First-principles data

Within a collision-limit estimate on ωB97M(2)//PBE0-D3(BJ) with Lindemann falloff, the gas-phase reaction AlF2I → AlFI + F (remark: not checked against measurements) is found to have a log₁₀ k_ub (s⁻¹), upper bound at T = 300 °C and p(N₂) = 100 Pa of -42.8.

the gas-phase reaction SiBrCl3 → SiBrCl2 + Cl was studied in a collision-limit estimate on CCSD(T)//PBE0-D3(BJ) with Lindemann falloff (remark: not checked against measurements), where its log₁₀ k_ub (s⁻¹), upper bound at T = 300 °C and p(N₂) = 100 Pa equals -23.8.

Within a collision-limit estimate on ωB97M(2)//PBE0-D3(BJ) with Lindemann falloff, the gas-phase reaction SiCl3CH2CHCH2 → CH2CHCH2 + SiCl3 (remark: not checked against measurements) is found to have a log₁₀ k_ub (s⁻¹), upper bound at T = 300 °C and p(N₂) = 100 Pa of -11.3.

the gas-phase reaction W(C6H6)2 → W(C6H6) + C6H6 was studied in a collision-limit estimate on PBE0-D3(BJ) with Lindemann falloff (remark: not checked against measurements; a ground state's spin is unsure; the products need a change of spin), where its log₁₀ k_ub (s⁻¹), upper bound at T = 300 °C and p(N₂) = 100 Pa equals -15.4.

the gas-phase reaction AlH2Cl → AlH2 + Cl was studied in a collision-limit estimate on ωB97M-V//PBE0-D3(BJ) with Lindemann falloff (remark: not checked against measurements), where its log₁₀ k_ub (s⁻¹), upper bound at T = 300 °C and p(N₂) = 100 Pa equals -33.5.

the gas-phase reaction SiF3N(CH3)2 → SiF3NCH3 + CH3 was studied in a collision-limit estimate on ωB97M-V//PBE0-D3(BJ) with Lindemann falloff (remark: not checked against measurements), where its log₁₀ k_ub (s⁻¹), upper bound at T = 300 °C and p(N₂) = 100 Pa equals -14.4.

the gas-phase reaction CH3CH(CH3)NCHCHNH → CH3CHNCHCHNH + CH3 was studied in a collision-limit estimate on r2SCAN-D4//PBE0-D3(BJ) with Lindemann falloff (remark: not checked against measurements), where its log₁₀ k_ub (s⁻¹), upper bound at T = 300 °C and p(N₂) = 100 Pa equals -3.8.

Within a collision-limit estimate on r2SCAN-D4//PBE0-D3(BJ) with Lindemann falloff, the gas-phase reaction Al(CH3)2Cp → Al(CH3)2 + Cp (remark: not checked against measurements) is found to have a log₁₀ k_ub (s⁻¹), upper bound at T = 300 °C and p(N₂) = 100 Pa of -9.4.

the gas-phase reaction CH2ICHO → CH2CHO + I was studied in a collision-limit estimate on ωB97M-V//PBE0-D3(BJ) with Lindemann falloff (remark: not checked against measurements), where its log₁₀ k_ub (s⁻¹), upper bound at T = 300 °C and p(N₂) = 100 Pa equals -2.9.

the gas-phase reaction Ir(MeCp)(chd) → Ir(cyclo[CH2CHCHCHCHCH])(MeCp) + H (chd: 1,3-cyclohexadiene) was studied in a collision-limit estimate on ωB97M(2)//PBE0-D3(BJ) with Lindemann falloff (remark: not checked against measurements), where its log₁₀ k_ub (s⁻¹), upper bound at T = 300 °C and p(N₂) = 100 Pa equals -17.2.

the gas-phase reaction MoO2I2 → MoO2I + I was studied in a collision-limit estimate on CCSD(T)//PBE0-D3(BJ) with Lindemann falloff (remark: not checked against measurements), where its log₁₀ k_ub (s⁻¹), upper bound at T = 300 °C and p(N₂) = 100 Pa equals -10.3.

the gas-phase reaction PhEt → cyclo[C(CH2)CHCHCHCHCH] + CH3 (PhEt: ethylbenzene) was studied in a collision-limit estimate on CCSD(T)//PBE0-D3(BJ) with Lindemann falloff (remark: not checked against measurements), where its log₁₀ k_ub (s⁻¹), upper bound at T = 300 °C and p(N₂) = 100 Pa equals -10.9.